{"formula": "Si: silicon with 1 B and 1 Si added, structure 2ba24a", "xc": "PBEsol", "ΔE vs. initial structure [eV]": -0.11}
{"formula": "InAs: InAs with 4 As added, in charge state +1, structure 863adc", "xc": "r2SCAN", "ΔE vs. initial structure [eV]": -0.88}